Calculated properties

ordered Sn0.25Ge0.75O2 in C2/m, #12, uniaxial [100] strain of +2% | GW (G0W0 from PBE) | calculated band gap: 3.11 eV
AlAuB4 in P6/mmm, #191, keeping the MgAuB4 lattice | LDA (VWN) | calculated band gap: 0.00 eV
NbGe in Immm, -1.5% uniaxial strain along [100] | BEEF-vdW | calculated band gap: 0.00 eV
CaO5Pb2 in C2/c, #15 | HSE06 | calculated band gap: 1.65 eV